We ran r²SCAN on one nitrogen atom per cell adsorbed on CsCl-type IrAl(110) (periodic surface cell of 101 Å²) and found that its d_Al-N (mean, added atom–substrate bonds) is 1.84 Å and its d_Ir-N (mean, added atom–substrate bonds) is 2.22 Å.

We ran r²SCAN on Pmmn Cu3Al(100) under a thin melt-quenched TiN layer (layer of 43 atoms per nm², mean of 2 samples, 92 Å² surface cell, with the a axis shorter than b) (remark: a learned potential made the layer) and found that its d_Al-N (mean, added atom–substrate bonds) is 2.03 Å, its d_Al-Ti (mean, added atom–substrate bonds) is 2.98 Å, its d_Cu-N (mean, added atom–substrate bonds) is 2.19 Å and its d_Cu-Ti (mean, added atom–substrate bonds) is 2.85 Å.